MgLuCsSe₃ in Cmcm / r2SCAN+rVV10 / atomic volume 30 Å³/atom
BiScIn2S6 in P21/m / r2SCAN+rVV10 / electron effective mass at 8° from the a axis 0.46 m_e / electron m* (∥ b) 0.85 m_e / effective electron mass at 8° to the ab-plane normal 2.0 m_e
CuV₂Ti in P4mm / r2SCAN with spin–orbit coupling / local orbital moment on Ti for spin quantisation along the c axis -0.008 μB / m_orb(Ti) for M ∥ a -0.007 μB
Ag4Se2F in Cmcm / DFT-HSE06 / theoretical bandgap 0.0 eV
InCu₃Ca₂ in Fmmm / DFT-r2SCAN / copper 3d occupation number per atom 9.8 / centroid of the occupied Cu 3d PDOS (EF = 0) -2.86 eV / indium 5s occupation number per atom 1.6 / centroid of the occupied In 5s PDOS (EF = 0) -5.67 eV / indium 5p occupation number per atom 3.1 / centroid of the occupied In 5p PDOS (EF = 0) -1.99 eV
C12H12N4O7 in P21 / r2SCAN+rVV10 / electron m* (∥ b) 8.8 m_e
VTi₂Te₄ in Cm / DFT-r2SCAN / Pugh ratio (K/G) 1.58 / speed of longitudinal sound waves 3.88 km s⁻¹ / transverse elastic wave velocity vt 2.27 km s⁻¹ / average elastic wave velocity vm 2.52 km s⁻¹ / θD 256 K / κph,min 0.55 W/m·K
MnY₂Se₄ in Fd3̄m / r2SCAN+rVV10 / yttrium 4d occupation number per atom 1.8 / manganese 3d occupation number per atom 5.3 / occupied Mn 3d band centre relative to the VBM -2.71 eV / selenium 4p occupation number per atom 4.8 / occupied Se 4p band centre relative to the VBM -2.00 eV
PdMgLa₄ in F4̄3m / DFT-r2SCAN / elastic stiffness constant C11 59.9 GPa / elastic stiffness constant C12 30.2 GPa / elastic stiffness constant C44 18.8 GPa
RbCsGeOSe₂ in P1̄ / r2SCAN+rVV10 / formation energy from the elements -1.4 eV atom⁻¹
CaSF in Cmce / DFT-r2SCAN / incompressibility 70 GPa
Pb2MnTeO6 in Fm-3m / r2SCAN+U / pressure derivative of the band gap -14.9 meV/GPa / theoretical bandgap volume deformation potential αV 2.08 eV / theoretical aV (lowest direct gap) 2.08 eV / relative change in magnetic moment per unit volumetric strain, (dM/M)/(dV/V) 0.09 / bulk modulus −V(∂P/∂V) 140 GPa